At the RPBE//rev-vdW-DF2 level, the reaction Ru(EtCp)2* → Ru(EtCp)* + (EtCp)* on Ru(10-15) precovered with 5.9 O per nm² (1.69 nm² cell) (remark: the layer rearranges into a higher form than its reference, and a lower one may exist; an adsorbate's ring lies on the surface, and has nearly left its metal; an adsorbed state may be short-lived; the search may have missed a lower arrangement of the layer; the reactant is unbound in this method, so this means little) shows a barrier height from the adsorbed reactant to the transition state of 0.32 eV. At the rev-vdW-DF2 level, the reaction SiICH3* → CH3* + SiI* on Si-terminated C49-TiSi2(021) (axes a < c < b) (remark: this method missed its lab check) shows a barrier height from the adsorbed reactant to the transition state of 1.24 eV.